Simulation summary

Formula; Space group; Method; Remark; Highest optical phonon frequency at Γ [1/cm]
monoclinic barium magnesium manganese fluoride Ba2Mg2MnF10; C2/m; r2SCAN+U; without LO-TO splitting; 523
tetragonal CsAl(NH2)4; P4/n; r2SCAN+rVV10; without LO-TO splitting; 3562
rhombohedral Rb3H6TeO6Cl3; R-3c; DFT-r2SCAN; "has imaginary modes; without LO-TO splitting"; 3438
rhombohedral magnesium zinc tungsten oxide MgZn2WO6; R3; DFT-r2SCAN; without LO-TO splitting; 828
Bi2MgS4; C2/m; DFT-r2SCAN; without LO-TO splitting; 334
tetragonal CdZnSi2P4; I-4; DFT-r2SCAN; without LO-TO splitting; 488
Sr8P5F; I-4; r2SCAN+rVV10; "has imaginary modes; without LO-TO splitting"; 262
RhAs; Pnma; DFT-r2SCAN; without LO-TO splitting; 265
MnFeOTe; P21/m; DFT-r2SCAN; without LO-TO splitting; 544
OsF6; Pnma; r2SCAN+rVV10; without LO-TO splitting; 746
FeVSe2; P-4m2; r2SCAN+rVV10; without LO-TO splitting; 342
monoclinic lanthanum vanadium oxide La5V2O12; C2; r2SCAN+U; without LO-TO splitting; 767